DFT results

PET-OMAD predicts that As2SiZn (P-4m2) has an isochoric thermal pressure coefficient γV (ML potential, 300 K) of 0.96 MPa/K. r2SCAN with spin-orbit coupling gives BiHgPb (P3m1) a r2SCAN average energy separation of spin-split bands at the Fermi level of 167 meV. DFT-r2SCAN predicts that H5Rh3Sc (P-42m) has a mean atomic volume of 8.5 Å^3/atom. DFT-r2SCAN gives Al2OsTc (P4/mmm) a ρph(300 K) along the best-conducting direction (r2SCAN) of 16.05 uOhm cm, a r2SCAN electrical resistivity anisotropy ratio (max/min) of 9.98, a ρph(77 K) from Ziman's formula with r2SCAN of 2.90 uOhm cm, a temperature coefficient of the phonon-limited resistivity at 300 K in r2SCAN of 0.382 % per K, a Drude momentum relaxation time at T = 300 K calculated with r²SCAN of 14.6 fs and a r2SCAN plasma frequency of 3.83 eV. anisotropic Eliashberg theory in PBEsol gives RhSi2Y (Cmcm) an anisotropic Eliashberg Tc of 3.5 K. phonons alone in PBEsol, at 300 K predicts that BiPd5Si (P4/mmm) has an electron MFP at 300 K of 8.1 nm. DFT-HSE06 gives BHgO2 (C2) a mean atomic volume of 17.9 Å^3/atom. linear response in r2SCAN predicts that Bi4La2Rh (P-4m2) has an EPC constant λ calculated with r2SCAN of 1.46.